r²SCAN run on W2Mn3Si in P63/mmc finished: minimum anti-site pair energy = 0.56 eV
r²SCAN run on HfAsTe in Immm finished: minimum anti-site pair energy = 0.96 eV